## Rb2LaCeSe4 (P2/m)
r2SCAN+rVV10 results
average Bader volume of Rb: 29.1 Å³
average Bader volume of La: 22.4 Å³
average Bader volume of Ce: 21.8 Å³
average Bader volume of Se: 41.0 Å³

## Cs2LiAsBr6 (Fm-3m, cubic)
r2SCAN+rVV10 results
energy separation ΔE to the next valence band: 0.17 eV

## CaHf(PO4)2 (C2/m, monoclinic)
r2SCAN meta-GGA results
electron density-of-states effective mass: 1.5 mₑ
CB effective density of states at 300 K: 4.8e+19 cm^-3
energy distance from the lowest conduction band to the next: 0.61 eV
effective hole mass: 4.5 mₑ
m*_DOS,h: 11 mₑ
effective density of states at the valence band edge at 300 K: 9.2e+20 cm^-3

## YCo4Sn2Ge4 (I-42m, tetragonal)
r2SCAN meta-GGA results
number of electrons in occupied 4d states per Y atom: 2.2
centroid of the occupied Y 4d PDOS (E_F = 0): -3.39 eV
number of electrons in occupied 3d states per Co atom: 8.1
centroid of the occupied Co 3d PDOS (E_F = 0): -2.10 eV
number of electrons in occupied 5s states per Sn atom: 1.4
centroid of the occupied Sn 5s PDOS (E_F = 0): -8.17 eV